HSE06 predicts that the (001) surface plane of tetragonal AgS<sub>2</sub>Y (space group #113) (12.2 Å slab) has a surface energy of 0.56 J/m2.
r2SCAN+SOC predicts that the (110) surface of Mg3Au2Zn (space group P4/mmm) (11.7 Å film) (remark: doubtful: it includes the strain energy of another functional's geometry) has a surface energy of 0.87 J/m2.